Calculated properties

| formula | symmetry | case | theory | remark | result |
|---|---|---|---|---|---|
| monoclinic ZrO2 | P21/c | interstitial C, net spin 1 μB at charge -3 and 0 μB at charge -4, in a metastable form at charge -3 | HSE06 | one charge is never the lowest (negative U); the same atoms are lower as another defect | mass-weighted displacement ΔQ between charge states -3 and -4 6.23 amu^½ Å; maximum atomic displacement between charge states -3 and -4 0.48 angstrom |
| Si | - | S substitutional neighboring a Ga substitutional, M_tot = 0 μ_B at q = +1, M_tot = 1 μ_B at q = 0 | r2SCAN | - | mass-weighted displacement ΔQ between charge states +1 and 0 0.79 amu^½ Å; maximum atomic displacement between charge states +1 and 0 0.06 angstrom |
| gallium nitride (GaN) | - | substitutional Sc impurity at the Ga site neighboring a substitutional Li impurity at the Ga site, M_tot = 2 μ_B at q = 0, M_tot = 1 μ_B at q = -1 | HISS | the spin is unsure | mass-weighted displacement ΔQ between charge states 0 and -1 1.90 amu^½ Å; maximum atomic displacement between charge states 0 and -1 0.19 angstrom |
| β-Si3N4 | #176 | substitutional Tc impurity at the Si site, M_tot = 2 μ_B at q = -5, M_tot = 1 μ_B at q = -6 | DD-r2SCAN | an unsure charge correction | mass-weighted displacement ΔQ between charge states -5 and -6 1.35 amu^½ Å; maximum atomic displacement between charge states -5 and -6 0.09 angstrom |
| zinc oxide (ZnO) | - | substitutional Tc impurity at the Zn site, M_tot = 2 μ_B at q = +3, M_tot = 1 μ_B at q = +2 | HSE06 | the spin is unsure | mass-weighted displacement ΔQ between charge states +3 and +2 2.07 amu^½ Å; maximum atomic displacement between charge states +3 and +2 0.09 angstrom |
| m-HfO2 | - | substitutional Ta impurity at the Hf site neighboring a substitutional N impurity at the O site, on O bonded to 3 Hf at 2.08 Å on average, magnetization 0 μB per cell at charge +2 and 1 μB per cell at charge +1 | HSE06 | one charge is never the lowest (negative U) | mass-weighted displacement ΔQ between charge states +2 and +1 6.31 amu^½ Å; maximum atomic displacement between charge states +2 and +1 0.98 angstrom |
| cubic Sc2O3 | #206 | substitutional F impurity at the O site, M_tot = 0 μ_B at q = +1, M_tot = 1 μ_B at q = 0 | DD-r2SCAN | - | mass-weighted displacement ΔQ between charge states +1 and 0 2.25 amu^½ Å; maximum atomic displacement between charge states +1 and 0 0.21 angstrom |
| wurtzite AlN | P63mc | Mo on Al's site, net spin 3 μB at charge 0 and 4 μB at charge -1, in a metastable form at charge 0 | r2SCAN | - | mass-weighted displacement ΔQ between charge states 0 and -1 2.46 amu^½ Å; maximum atomic displacement between charge states 0 and -1 0.22 angstrom |
| interstitial C near the interface of SiO2 on 4H-SiC(11-20) | - | 0.7 Å into the amorphous SiO2 from interface 2, bonded to 1 C + 1 O at charge +2, bonded to 1 O + 2 Si at charge -2 | HSE06 | one site in one model; includes a wider rearrangement of the stack; this method missed its lab check; includes rebonding | mass-weighted displacement ΔQ between charge states +2 and 0 6.7 amu^½ Å |
| N on O's site near the interface of SiO2 on the polar faces of GaN | - | 2.6 Å into the amorphous SiO2 from interface 2, the N face, (000-1), of GaN against SiO2, at a site bonded to 2 Si | HSE06 | one site in one model; this method missed its lab check; includes rebonding | mass-weighted displacement ΔQ between charge states +1 and 0 8.4 amu^½ Å |
| interstitial oxygen near the interface between amorphous ZrO2 and the underlying amorphous Al2O3 | - | site 0.2 Å deep on the a-Al2O3 side of interface 2, coordination 1 Al + 1 O + 2 Zr for q = 0, 2 Al + 1 Zr for q = -2 | HSE06 | one site in one model; the defect moves or rebonds away from this site; not converged with the cell's size; its depth differs with its charge; this method missed its lab check; includes rebonding | mass-weighted displacement ΔQ between charge states 0 and -2 15.8 amu^½ Å |
| MgO | Fm-3m | Pd on Mg's site, net spin 1 μB at charge +1 and 2 μB at charge 0 | HSE06 | - | mass-weighted displacement ΔQ between charge states +1 and 0 1.43 amu^½ Å; maximum atomic displacement between charge states +1 and 0 0.15 angstrom |
| hafnium zirconium oxide (HfZrO4) | #7 | substitutional Sb impurity at the Hf site, M_tot = 1 μ_B at q = -4, M_tot = 0 μ_B at q = -5 | HSE06 | one charge is never the lowest (negative U); the same atoms are lower as another defect; an unsure charge correction | mass-weighted displacement ΔQ between charge states -4 and -5 5.16 amu^½ Å; maximum atomic displacement between charge states -4 and -5 0.51 angstrom |
| zinc-blende GaAs | F-43m | Mo on Ga's site, net spin 2 μB at charge +1 and 1 μB at charge 0 | HISS | the spin is unsure | mass-weighted displacement ΔQ between charge states +1 and 0 1.10 amu^½ Å; maximum atomic displacement between charge states +1 and 0 0.03 angstrom |
| interstitial H near the Al2O3/In-terminated InP(001) interface | - | 4.4 Å into the amorphous Al2O3 from interface 1, the upper cation-terminated (001) face of InP against Al2O3, bonded to 1 O at charge +1, bonded to 2 Al at charge -1 | HSE06 | one site in one model; one charge is only metastable; its depth differs with its charge; this method missed its lab check; includes rebonding | mass-weighted displacement ΔQ between charge states +1 and -1 10.0 amu^½ Å |
| theta-Al2O3 | - | O vacancy, O sublattice position coordinated by 3 Al atoms, mean separation 1.79 Å, total spin magnetization 1 μB (charge state +1), 0 μB (charge state 0), metastable state of the +1 defect | r2SCAN | one charge is never the lowest (negative U) | mass-weighted displacement ΔQ between charge states +1 and 0 2.04 amu^½ Å; maximum atomic displacement between charge states +1 and 0 0.21 angstrom |